Computed values

clean m-WO₃(001), etch step *OH + *OH → *O + H2O(g) (H2O forming from OH and a neighbouring OH; once the site has reacted with 2 HF), cell area 1.08 nm²
functional: rev-vdW-DF2//r²SCAN+rVV10
remark: not checked against measurements; a better way to the gas may need less; the initial surface may have a lower form
overall barrier including desorption (largest rise from any state to a later one): 2.05 eV

α-phase Al₂O₃(0001) surface after hydroxylation, with an areal density of bridging OH of 15.3 nm⁻², reaction O-AlMe(OiPr)* + OH → O-Al(OH)(OiPr)* + Me (ligand's substitution by a radical; following O-H* + AlMe2(OiPr) → O-AlMe(OiPr)* + CH4; the grafted Al is bonded to one O and one OH of the surface), surface supercell of 1.37 nm²
functional: HSE06-D3(BJ)//r²SCAN+rVV10
remark: not checked against measurements; no saddle was found
overall energy barrier including desorption (largest rise from any state to a later one): 0.30 eV

GaN(0001) with three OH and one H₂O per four top-layer Ga atoms, one on each, etch step *Ga + *OH + HBr(g) → *Ga-Br + H2O(g) (HBr turning OH into H2O), cell area 1.05 nm²
functional: ωB97M-V//r²SCAN+rVV10
remark: not checked against measurements; a better way to the gas may need less; a higher saddle may lie on the way; other bonds change too; the polar slab has an unscreened field; the saddle covers only a later part of the step; the saddle may be that of another motion; the surface is metastable, as it has a lower form
overall barrier including desorption (largest rise from any state to a later one): 0.19 eV

hydroxylated α-cristobalite SiO₂(101) with 4.9 single silanols per nm², reaction O-H* + Ir(EtCp)(cod) → O-Ir(cod)* + EtCpH (first ligand exchange; cod = 1,5-cyclooctadiene), surface supercell of 1.63 nm²
functional: r²SCAN+rVV10
remark: this method missed its lab check on barriers; the path ends above the lowest product, and the step's own rise may be far lower; the saddle may be that of another motion
overall energy barrier including desorption (largest rise from any state to a later one): 2.45 eV

H diffusion toward the bulk at the Rh(100) surface, θ_H = 10.4 nm⁻² (6 atoms/cell), least-bound adatom, IS: lowest on-surface minimum, FS: lowest subsurface minimum at depth ≤ 2.15 Å, rest of the adlayer still adsorbed
functional: RPBE on rescaled rev-vdW-DF2 geometries
remark: not checked against measurements; the saddle leads to a state with another adatom moved
zero-point-exclusive overall barrier height: 0.97 eV

bare GaAs(110), etch step (*As)2(*AsF)GaF → the surface without it + GaF(g) (GaF leaving; once the site has reacted with 1 F2), 1.35 nm² cell
functional: HSE06-D3(BJ)//r²SCAN+rVV10
remark: not checked against measurements; a spin crossing wasn't calculated; it's only for a move to another site; the saddle may be that of another motion
overall energy barrier (largest increase from any state to a subsequent one, including desorption): 2.71 eV

inward diffusion of Si at the N-terminated ε-TaN(10-11) surface, 1.2 Si atoms/nm², from its most stable site on the surface to that 2.15 to 4.3 Å deep
functional: r²SCAN+rVV10 on rescaled rev-vdW-DF2 geometries
remark: not checked against measurements; the saddle leads to a state with a displaced host atom
zero-point-exclusive overall barrier height: 8.91 eV

outward migration of carbon at the Si/Ti-terminated (210) surface of TiSi, axes b < c < a, 1.0 C atoms/nm², from its most stable site 2.15 to 4.3 Å deep to that up to 2.15 Å deep
functional: r²SCAN+rVV10 on rescaled rev-vdW-DF2 geometries
remark: not checked against measurements
zero-point-exclusive overall barrier height: 1.48 eV

near-surface F out-diffusion in Pd(111), the most weakly bound atom of an adsorbed layer of 5.0 F atoms/nm² (3 per cell), with the others left on the surface, from its most stable site 2.15 to 4.3 Å deep to that on the surface
functional: RPBE on rescaled rev-vdW-DF2 geometries
remark: not checked against measurements; a host atom moved far off its site; the saddle leads to a state with a displaced host atom
zero-point-exclusive overall barrier height: 0.53 eV

OH-functionalized amorphous InGaZnO₄ (6.9 groups/nm²), reaction O-H* + In(NMe2)3 → O-In(NMe2)2* + HNMe2 (first ligand exchange), simulation cell of area 1.16 nm²
functional: RPBE//r²SCAN+rVV10
remark: r2SCAN+rVV10 missed its lab check on barriers; a barrierless path may exist; a higher saddle may lie on the way; a lower path may exist; one patch of a glass that a learned potential made; the path ends above the lowest product, and the step's own rise may be far lower
overall energy barrier including desorption (largest rise from any state to a subsequent one): 0.48 eV

bare (110)-oriented rutile SnO₂ surface, etch step *OH + *OH → *O + H2O(g) (H2O forming from OH and a neighbouring OH; once the site has reacted with 2 HCl), in-plane cell area of 1.29 nm²
functional: r²SCAN+rVV10
remark: not checked against measurements; a better way to the gas may need less; sensitive to the slab's thickness; the initial surface may have a lower form
overall energy barrier (largest increase from any state to a subsequent one, including desorption): 3.67 eV

(001)-oriented SnF₄ surface, ligand transfer F* + BCl3 → Cl* + BFCl2, which hands Cl to a top Sn atom (originally bonded to 6 F; already with 2 Cl in place of as many F), cell area 1.65 nm²
functional: r²SCAN+rVV10
remark: this method missed its lab check on barriers; includes a rearrangement after desorption
overall barrier including desorption (largest rise from any state to a later one): 0.60 eV